Calculations on GaMe3 adsorbed on bare amorphous HfO2 (coverage 0.84 per nm², intact) with r²SCAN+rVV10 (remark: one small patch, and a learned potential made the glass) yield a shortest interfacial C-Hf bond, adsorbate C to substrate Hf of 2.64 Å, a shortest interfacial H-Hf bond, adsorbate H to substrate Hf of 2.27 Å, a shortest interfacial Ga-O bond, adsorbate Ga to substrate O of 2.00 Å, a largest Δr(Ga–C) upon adsorption of 0.107 Å and a largest Δr(C–H) upon adsorption of 0.012 Å.